First-principles data

W₂RhPt₆ (space group C2/m, monoclinic) / r2SCAN / interband imaginary permittivity ε″ at 0.5 eV: 138 / interband imaginary permittivity ε″ at 0.75 eV: 86 / interband imaginary permittivity ε″ at 1 eV: 62 / interband imaginary permittivity ε″ at 1.25 eV: 49 / interband imaginary permittivity ε″ at 1.5 eV: 41 / interband imaginary permittivity ε″ at 2 eV: 32
Mn₂Fe₅Si₈O₂₄ (space group Pnnm, orthorhombic) / r²SCAN+U / spacing between the uppermost valence band and the next one of like spin: 0.00 eV / absolute VBM↑–VBM↓ separation: 0.08 eV